Within r2SCAN+rVV10, Fe2RuCl6 (iron ruthenium chloride) [#12] is found to have a theoretical ΔE (lowest direct gap − fundamental gap, free-standing 1L) of 0.02 eV, an ionisation energy of a free-standing layer of 5.38 eV, a vacuum level difference across the freestanding monolayer of 0.00 eV, a theoretical bandgap difference ΔE$_g$ (isolated layer minus bulk crystal) of 0.00 eV and a 2D magnetization M$_{2D}$ of a freestanding layer of 25.0 μB per nm².
NaTa$_3$N$_5$ [Cmcm] was studied in r²SCAN, where its E$_f$ equals -1.17 eV atom⁻¹.
Within r2SCAN+rVV10, NaCrSn$_2$S$_6$ [P-31m] is found to have a volume of 23.4 Å³ per atom.
chalcopyrite CuAlSe$_2$ was studied in HSEsol, where its E$_f$ equals -0.81 eV atom⁻¹.
TlY$_2$CoO$_5$ [Immm] was studied in HSE06, where its theoretical bandgap equals 2.26 eV.
Ge was studied in r2SCAN+rVV10, where its shear elastic modulus equals 55 GPa and its elastic modulus equals 133 GPa. As measured, Ge (Fd-3m) has a shear modulus of 54.8 GPa and a Young's modulus of 133 GPa (polycrystal, 298 K).
Within r2SCAN+D4, SbBrF$_2$ [P2$_1$/c] is found to have a density of 4.70 g/cm3 and an energy relative to the most stable decomposition products of 26 meV/atom.
GdUIr4 [F-43m] was studied in r²SCAN, where its net magnetization equals 1.57 μB/atom.
Li$_3$SbSe$_3$ [R3c] was studied in r²SCAN, where its volume equals 23.0 Å³ per atom.
Within r²SCAN, Y$_2$SnBr$_2$ [P-3m1] (spin-paired calculation) is found to have a density of 4.68 g/cm3 and a crystal binding energy relative to isolated atoms of 4.38 eV atom⁻¹.
Within r²SCAN, CuHfF$_6$ [I4/mmm] is found to have a density of 4.58 g/cm3, an energy relative to the most stable decomposition products of 48 meV/atom and a crystal binding energy relative to isolated atoms of 5.13 eV atom⁻¹.
Within r2SCAN+U, Co$_2$Nb$_4$O$_{13}$ [C2/m] is found to have an E$_f$ of -2.48 eV atom⁻¹.